- Si, substitutional Rh (Rh_Si), charge 0, spin 1/2, about C3v symmetry, nucleus: Si with 1 Rh at 2.30 Å and 3 Si at 2.35 to 2.39 Å, 3.9 Å from the atom with the most spin, mean of 3 alike: PBEsol on HSE06 geometries (remark: sensitive to the k-mesh; the isotropic part lacks core polarization) ²⁹Si Fermi contact term -8.55 MHz, axial spin-dipolar term b of the ²⁹Si A-tensor (A∥ = a_iso + 2b) -2.17 MHz